{"compound": "LaRh2SnAs", "space_group": "P4/nmm", "method": "r2SCAN", "volume per atom [Å3/atom]": 20.4}
{"compound": "Sc₂In₃", "space_group": "Fdd2", "method": "r2SCAN", "volume per atom [Å3/atom]": 22.9}
{"compound": "C10H20N4O3", "space_group": "P-1", "method": "r2SCAN+rVV10", "volume per atom [Å3/atom]": 7.9}
{"compound": "Sc₂MnSi", "space_group": "Amm2", "method": "r2SCAN", "volume per atom [Å3/atom]": 18.8}
{"compound": "Cu₂S₂O₇", "space_group": "C2/c", "method": "r2SCAN", "volume per atom [Å3/atom]": 13.5}
{"compound": "SrPt₂Ge", "space_group": "Pnma", "method": "r2SCAN", "volume per atom [Å3/atom]": 19.9}
{"compound": "Li₄PrEr₃Te₈", "space_group": "R3̄m", "method": "r2SCAN+rVV10", "volume per atom [Å3/atom]": 28.5}
{"compound": "Y₃Pt₂AgIn₃", "space_group": "P6̄2m", "method": "r2SCAN", "volume per atom [Å3/atom]": 22.0}
{"compound": "Hf₂FeCoPt₂Al₂", "space_group": "P4̄m2", "method": "r2SCAN", "volume per atom [Å3/atom]": 15.3}
{"compound": "Cs₄PuCl₇", "space_group": "C2/m", "method": "r2SCAN+rVV10", "volume per atom [Å3/atom]": 39.3}
{"compound": "NiRhF₆", "space_group": "Fm3̄m", "method": "r2SCAN+U", "volume per atom [Å3/atom]": 14.8}
{"compound": "C₁₆H₁₈CdN₁₂O₂S₂", "space_group": "P1̄", "method": "r2SCAN+rVV10", "volume per atom [Å3/atom]": 10.4}